[WC] Na₂LiAlI₄ in I4/mmm, tetragonal: atomic volume = 31.6 Å³/atom
[hybrid DFT (HSE06)] MgScCu2 in Fm-3m, +2% biaxial strain in the (111) plane (remark: without LO-TO splitting): top zone-centre optical mode = 267 cm⁻¹
[HSE06+D3(BJ)] TiZrTaS₆ in P3m1, trigonal: atomic volume = 19.0 Å³/atom
[PET-OMat-S (machine-learned potential)] ZrTaRu2 in P4/mmm: elastic tensor component C44 = 59.66 GPa, Poisson's ratio ν_H in the Hill approximation = 0.371, longitudinal acoustic velocity (polycrystalline average) = 4.800 km s⁻¹, v_t (polycrystal) = 2.175 km s⁻¹, θ_D^el = 285.4 K
[DFT-PBEsol] kesterite copper cadmium germanium sulfide: K_0 = 79 GPa
[DFT-PBEsol] Rb₅AuO₂Te in P4/mmm, tetragonal: ΔE_f = -1.05 eV per atom
[DFT (r2SCAN)] BaVN₃ in Cmcm, orthorhombic: ΔE_f = -0.99 eV per atom
[hybrid DFT (HSE06)] NaCaAs in F-43m: computed smallest direct gap = 2.393 eV
[DFT (r2SCAN)] MgCdZn₄Se₂Te₄ in C222, orthorhombic, +3.6% shear deformation between [100] and [010] (remark: without LO-TO splitting): top zone-centre optical mode = 287 cm⁻¹
[TASK] MgAg2Al2 in C2/m, +2.4% biaxial strain in the (001) plane: density of states within about 0.2 eV of the Fermi energy = 0.216 states/eV per atom
[DFT-PBEsol] K₅AuP₂ in R3̄m, rhombohedral (remark: without LO-TO splitting): top zone-centre optical mode = 309 cm⁻¹
[r2SCAN+D3(BJ)] Cd₂ZrO₄ in Imma, orthorhombic: ΔE_f = -2.27 eV per atom